Q: What does PBEsol give for KHBr2 [R-3m]?
A: The formation energy is -1.13 eV per atom.

Q: What does HSE06 give for Hf2TiZr6Ag3 [Cmmm] (-1.5% biaxial strain in the (001) plane)?
A: The density of states within about 0.4 eV of the Fermi level is 0.682 states/eV per atom, the energy relative to the unstrained cell is 4.154 meV/atom and the mean in-plane stress, positive in tension is -2.029 GPa.